Calculated properties

We ran revTPSS on TaNb4N5 [P-6m2] (under biaxial strain of +1.5% in the (0001) plane) and found that its density of electronic states g(E) within roughly 0.2 eV on either side of the Fermi level is 0.101 states/eV per atom. We ran DFT (r2SCAN) on FePtNi2 [Pmm2] and found that its density of electronic states g(E) within roughly 0.2 eV on either side of the Fermi level is 0.834 states/eV per atom, its Fermi velocity averaged over the Fermi surface is 3.068 10⁵ m/s, its spin polarisation near the Fermi level is -62.03 % and its maximum local spin moment is 3.314 μB. When Ti3CN2 [P-3m1] (+4.5% shear deformation between [0001] and [11-20]) is calculated with DFT (LDA), the density of electronic states g(E) within roughly 0.2 eV on either side of the Fermi level is 0.382 states/eV per atom. We ran DFT (PBE) on hcp elemental ruthenium and found that its density of electronic states g(E) within roughly 0.2 eV on either side of the Fermi level is 0.839 states/eV per atom and its Fermi velocity averaged over the Fermi surface is 6.305 10⁵ m/s.